crystal	symmetry	case	functional	remark	VBM depth below vacuum [eV]
Mo2S2SeTe	-	substitutional As on the S site (site 2 of 2) in a sheet, dopant: As, 12.5%	LDA	doubtful	5.14
BaMgY2O5	Immm	(100) surface, 7.5 Å film	vdW-DF-cx	-	3.90
Cd2MgSSe2(11-20) surface	P3m1	slab thickness = 3.9 Å	r2SCAN	-	6.11
Al2In2N3P(11-20) surface	P3m1	slab thickness = 6.8 Å	r²SCAN+SOC	-	5.06
WYN3(001) surface	Cmcm	slab thickness = 12.0 Å	HSE06	-	7.06
Ge2Si3(110) surface	C2/c	H-terminated 9.4 Å slab	N12-SX	-	5.06
CuBaSF	-	(100) thin film, roughly 8 angstroms thick	N12-SX	-	4.01
AgGaTe2	R3m	(11-20) surface, 6.7 Å film	r2SCAN	-	5.24